[r2SCAN+rVV10] lone Ga ad-atom on Au(111): energy change upon incorporation by exchange with a surface atom = 0.256 eV
[r2SCAN+rVV10] single Au adatom on Al(111) with both in-plane lattice constants reduced by 1.5%: energy change upon incorporation by exchange with a surface atom = 0.284 eV